DFT results

2H-tungsten disulphide [P6₃/mmc], +2.4% shear strain between [0001] and [11-20] by HSE06+D3(BJ) → theoretical energy gap 1.56 eV [expt.: unstrained WS2 (2H, P63/mmc): band gap = 1.35 eV (bulk)]
Lu₂YAlO₆ [R-3] by DD-r2SCANH → theoretical energy gap 6.64 eV
KNa₂BiBr₆ [R3] by DD-PBE0 → theoretical energy gap 5.59 eV
Si₂I [R-3m] by DD-r2SCANH → theoretical energy gap 1.27 eV